Calculated properties

Q: What does DFT (LDA) give for the point defect P_Se (site 1 of 4) in BiSbSe2Te (Cm) (1 in 12)?
A: The ΔE_sub is 1.20 eV.

Q: What does DFT (LDA) give for the point defect Al_Si in rutile-type SiO2 (1 in 8) (remark: doubtful: it includes the strain energy of another functional's geometry)?
A: The ΔE_sub is 1.11 eV.

Task: estimate the PET-OMat-S (machine-learned potential) result for the point defect Al_Si in MnP-type IrSi (1 in 16).
Answer: ΔE_sub 0.11 eV

Task: estimate the r²SCAN+rVV10 result for Fe substituting for Mo in 2H-MoTe2 (P63/mmc) (1 in 8).
Answer: ΔE_sub 1.80 eV

Q: What does DFT-r2SCAN give for the point defect Cu_Cd in alpha-CdSO4 (Pmn21) (1 in 4) (remark: doubtful: it includes the strain energy of another functional's geometry)?
A: The ΔE_sub is 2.59 eV.

Task: estimate the DFT-r2SCAN result for the point defect P_O (1-fold site) in CSiO4 (I41md) (1 in 16).
Answer: ΔE_sub 6.96 eV

Task: estimate the DFT-PBEsol result for Cd substituting for Al in AlB2N3 (I-4m2) (1 in 5).
Answer: ΔE_sub 6.31 eV

Q: What does MACE-MPA-0 (machine-learned potential) give for the point defect In_Sn (next to 4 Sn) in Sn2SiGe3 (P3m1) (1 in 12)?
A: The ΔE_sub is 0.06 eV.